At the PET-MAD-S 1.6 (machine-learned potential) level, MoC2 (P6222) shows a heat of formation of 1.23 eV per atom.